DFT results

* Se<sub>4</sub>Sn<sub>5</sub>Te (I4): r²SCAN+rVV10 slope of E<sub>g</sub> versus pressure -124 meV/GPa, computed hydrostatic deformation potential of the gap (dE_g/dlnV) 4.81 eV, computed change in the smallest direct energy gap per unit volumetric strain 4.65 eV, inverse volume compressibility 38.8 GPa
* C<sub>26</sub>H<sub>28</sub>CdN<sub>4</sub>O<sub>8</sub> (P-1): r²SCAN+rVV10 slope of E<sub>g</sub> versus pressure -121 meV/GPa, computed hydrostatic deformation potential of the gap (dE_g/dlnV) 2.26 eV, computed change in the smallest direct energy gap per unit volumetric strain 2.33 eV, inverse volume compressibility 18.6 GPa
* La2ReO5 (I4/m): r2SCAN slope of E<sub>g</sub> versus pressure -2.1 meV/GPa, computed hydrostatic deformation potential of the gap (dE_g/dlnV) 0.30 eV, computed change in the smallest direct energy gap per unit volumetric strain 0.22 eV, inverse volume compressibility 145 GPa
* Nb<sub>2</sub>Te<sub>9</sub> (P-1): r²SCAN+rVV10 slope of E<sub>g</sub> versus pressure -216 meV/GPa, computed hydrostatic deformation potential of the gap (dE_g/dlnV) 3.49 eV, computed change in the smallest direct energy gap per unit volumetric strain 3.28 eV, inverse volume compressibility 16.1 GPa
* AlBa<sub>2</sub>O<sub>5</sub>Sc (Cm): r2SCAN slope of E<sub>g</sub> versus pressure 29.9 meV/GPa, computed hydrostatic deformation potential of the gap (dE_g/dlnV) -2.48 eV, computed change in the smallest direct energy gap per unit volumetric strain -2.48 eV, inverse volume compressibility 82.7 GPa
* InK<sub>2</sub>NaP<sub>2</sub> (Ibam): r²SCAN+rVV10 slope of E<sub>g</sub> versus pressure 127 meV/GPa, computed hydrostatic deformation potential of the gap (dE_g/dlnV) -3.57 eV, computed change in the smallest direct energy gap per unit volumetric strain -3.84 eV, inverse volume compressibility 28.2 GPa
* Cs2KMn(CN)6 (P21/c): r2SCAN slope of E<sub>g</sub> versus pressure -23.2 meV/GPa, computed hydrostatic deformation potential of the gap (dE_g/dlnV) 0.36 eV, computed change in the smallest direct energy gap per unit volumetric strain 0.32 eV, d(log moment)/d(log volume) -0.03, inverse volume compressibility 15.7 GPa
* LiLa5Si4ON10 (P1): r2SCAN slope of E<sub>g</sub> versus pressure -2.8 meV/GPa, computed hydrostatic deformation potential of the gap (dE_g/dlnV) 0.39 eV, computed change in the smallest direct energy gap per unit volumetric strain -0.81 eV, inverse volume compressibility 141 GPa
* BaO<sub>17</sub>V<sub>10</sub> (C2/c): r²SCAN+U slope of E<sub>g</sub> versus pressure -13.1 meV/GPa, computed hydrostatic deformation potential of the gap (dE_g/dlnV) 2.30 eV, computed change in the smallest direct energy gap per unit volumetric strain 2.27 eV, d(log moment)/d(log volume) 0.24, inverse volume compressibility 175 GPa
* BaMnF4 (Cmc21): r²SCAN+U slope of E<sub>g</sub> versus pressure 10.8 meV/GPa, computed hydrostatic deformation potential of the gap (dE_g/dlnV) -0.58 eV, computed change in the smallest direct energy gap per unit volumetric strain -0.55 eV, d(log moment)/d(log volume) 0.02, inverse volume compressibility 53.5 GPa
* CuHfKS<sub>3</sub> (Cmcm): r2SCAN slope of E<sub>g</sub> versus pressure -13.1 meV/GPa, computed hydrostatic deformation potential of the gap (dE_g/dlnV) 0.53 eV, computed change in the smallest direct energy gap per unit volumetric strain 0.09 eV, inverse volume compressibility 40.6 GPa
* CoSb2O6 (P-31m): r²SCAN+U slope of E<sub>g</sub> versus pressure 0.3 meV/GPa, computed hydrostatic deformation potential of the gap (dE_g/dlnV) -0.05 eV, computed change in the smallest direct energy gap per unit volumetric strain 0.52 eV, d(log moment)/d(log volume) 0.01, inverse volume compressibility 132 GPa
* AlCa<sub>2</sub>O<sub>6</sub>Sb (P2<sub>1</sub>/c): r2SCAN slope of E<sub>g</sub> versus pressure 61.7 meV/GPa, computed hydrostatic deformation potential of the gap (dE_g/dlnV) -11.3 eV, computed change in the smallest direct energy gap per unit volumetric strain -11.7 eV, inverse volume compressibility 183 GPa
* As<sub>2</sub>AuK<sub>5</sub> (P6<sub>3</sub>/mmc): r²SCAN+rVV10 slope of E<sub>g</sub> versus pressure 117 meV/GPa, computed hydrostatic deformation potential of the gap (dE_g/dlnV) -2.39 eV, computed change in the smallest direct energy gap per unit volumetric strain -2.78 eV, inverse volume compressibility 20.4 GPa
* jarlite-type Al<sub>6</sub>F<sub>34</sub>Na<sub>2</sub>Sr<sub>7</sub>: r2SCAN slope of E<sub>g</sub> versus pressure 86.5 meV/GPa, computed hydrostatic deformation potential of the gap (dE_g/dlnV) -6.36 eV, computed change in the smallest direct energy gap per unit volumetric strain -5.98 eV, inverse volume compressibility 73.6 GPa
* Sr3ErRhO6 (R-3c): r2SCAN (remark: 4f levels left out) slope of E<sub>g</sub> versus pressure 15.3 meV/GPa, computed hydrostatic deformation potential of the gap (dE_g/dlnV) -1.82 eV, computed change in the smallest direct energy gap per unit volumetric strain -2.10 eV, inverse volume compressibility 119 GPa
* C<sub>16</sub>H<sub>14</sub>BN<sub>6</sub>Tl (P2<sub>1</sub>): r²SCAN+rVV10 slope of E<sub>g</sub> versus pressure -160 meV/GPa, computed hydrostatic deformation potential of the gap (dE_g/dlnV) 2.04 eV, computed change in the smallest direct energy gap per unit volumetric strain 2.07 eV, inverse volume compressibility 12.8 GPa
* As<sub>3</sub>MnS<sub>6</sub>Tl (P31c): r2SCAN slope of E<sub>g</sub> versus pressure -142 meV/GPa, computed hydrostatic deformation potential of the gap (dE_g/dlnV) 2.08 eV, computed change in the smallest direct energy gap per unit volumetric strain 2.03 eV, d(log moment)/d(log volume) 0.04, inverse volume compressibility 14.6 GPa
* Cu<sub>2</sub>GaInS<sub>4</sub> (I-42m): r2SCAN slope of E<sub>g</sub> versus pressure 49.2 meV/GPa, computed hydrostatic deformation potential of the gap (dE_g/dlnV) -3.95 eV, computed change in the smallest direct energy gap per unit volumetric strain -3.95 eV, inverse volume compressibility 80.2 GPa
* CoCr<sub>4</sub>MgO<sub>8</sub> (F-43m): r²SCAN+U slope of E<sub>g</sub> versus pressure 1.7 meV/GPa, computed hydrostatic deformation potential of the gap (dE_g/dlnV) -0.33 eV, computed change in the smallest direct energy gap per unit volumetric strain -0.31 eV, d(log moment)/d(log volume) 0.21, inverse volume compressibility 192 GPa
* barium calcium zirconium oxide BaCaZr2O6 (No. 44): r2SCAN slope of E<sub>g</sub> versus pressure 18.3 meV/GPa, computed hydrostatic deformation potential of the gap (dE_g/dlnV) -2.91 eV, computed change in the smallest direct energy gap per unit volumetric strain -1.90 eV, inverse volume compressibility 159 GPa
* Ca5MnSe6 (C2/m): r²SCAN+rVV10 slope of E<sub>g</sub> versus pressure -52.6 meV/GPa, computed hydrostatic deformation potential of the gap (dE_g/dlnV) 2.97 eV, computed change in the smallest direct energy gap per unit volumetric strain 3.05 eV, d(log moment)/d(log volume) 0.02, inverse volume compressibility 56.5 GPa
* Rb4MgF6 (R-3c): r2SCAN slope of E<sub>g</sub> versus pressure 146 meV/GPa, computed hydrostatic deformation potential of the gap (dE_g/dlnV) -4.52 eV, computed change in the smallest direct energy gap per unit volumetric strain -4.52 eV, inverse volume compressibility 30.9 GPa
* KO<sub>12</sub>Se<sub>2</sub>V<sub>3</sub> (P6<sub>3</sub>): r2SCAN slope of E<sub>g</sub> versus pressure -29.6 meV/GPa, computed hydrostatic deformation potential of the gap (dE_g/dlnV) 0.77 eV, computed change in the smallest direct energy gap per unit volumetric strain 0.86 eV, inverse volume compressibility 25.9 GPa
* GdO<sub>3</sub>Sc (P6<sub>3</sub>/mmc): r2SCAN slope of E<sub>g</sub> versus pressure 1.6 meV/GPa, computed hydrostatic deformation potential of the gap (dE_g/dlnV) -0.26 eV, computed change in the smallest direct energy gap per unit volumetric strain -0.26 eV, d(log moment)/d(log volume) 0.02, inverse volume compressibility 161 GPa
* olivine-type CaGaO<sub>4</sub>Y: r2SCAN slope of E<sub>g</sub> versus pressure 31.0 meV/GPa, computed hydrostatic deformation potential of the gap (dE_g/dlnV) -3.98 eV, computed change in the smallest direct energy gap per unit volumetric strain -4.04 eV, inverse volume compressibility 128 GPa
* Ba2CrWO6 (I4/mmm): r²SCAN+U slope of E<sub>g</sub> versus pressure -85.5 meV/GPa, computed hydrostatic deformation potential of the gap (dE_g/dlnV) 10.3 eV, computed change in the smallest direct energy gap per unit volumetric strain 9.14 eV, d(log moment)/d(log volume) 0.18, inverse volume compressibility 120 GPa
* Sr4CaSe5 (I4/mmm): r²SCAN+rVV10 slope of E<sub>g</sub> versus pressure -46.2 meV/GPa, computed hydrostatic deformation potential of the gap (dE_g/dlnV) 2.21 eV, computed change in the smallest direct energy gap per unit volumetric strain 2.12 eV, inverse volume compressibility 47.8 GPa
* AlKP<sub>2</sub>Rb<sub>2</sub> (Ibam): r²SCAN+rVV10 slope of E<sub>g</sub> versus pressure 193 meV/GPa, computed hydrostatic deformation potential of the gap (dE_g/dlnV) -4.12 eV, computed change in the smallest direct energy gap per unit volumetric strain -4.12 eV, inverse volume compressibility 21.3 GPa
* Cs4PdP2S8 (P-1): r²SCAN+rVV10 slope of E<sub>g</sub> versus pressure 10.0 meV/GPa, computed hydrostatic deformation potential of the gap (dE_g/dlnV) -0.15 eV, computed change in the smallest direct energy gap per unit volumetric strain 0.26 eV, inverse volume compressibility 14.9 GPa
* tetragonal As<sub>2</sub>O<sub>5</sub>: r2SCAN slope of E<sub>g</sub> versus pressure 82.9 meV/GPa, computed hydrostatic deformation potential of the gap (dE_g/dlnV) -9.11 eV, computed change in the smallest direct energy gap per unit volumetric strain -9.11 eV, inverse volume compressibility 110 GPa [experimental value: As2O5 (P212121): bulk modulus 78.1 GPa]
* Bi<sub>2</sub>Ge<sub>3</sub>O<sub>9</sub> (P6<sub>3</sub>/m): r2SCAN slope of E<sub>g</sub> versus pressure -17.5 meV/GPa, computed hydrostatic deformation potential of the gap (dE_g/dlnV) 0.87 eV, computed change in the smallest direct energy gap per unit volumetric strain 0.87 eV, inverse volume compressibility 49.9 GPa